DFT results

With HSE06 on r²SCAN geometries, we obtain for a Zn atom (bonded to 4 O; 3.75 Å from the defect) at an O vacancy (charge +2; the missing O was bonded to 1 In, 1 Ga and 1 Zn; nearest metals In at 2.4 Å, Zn at 2.5 Å, Ga at 3.0 Å, Ga at 3.4 Å and Zn at 3.8 Å) in reduced-density amorphous InGaZnO4 (ρ = 4.75 g cm⁻³) (remark: such values missed their lab check; a learned potential made the glass; includes a lasting rearrangement of the glass) a quadrupole coupling C_Q of ⁶⁷Zn of 20.4 MHz.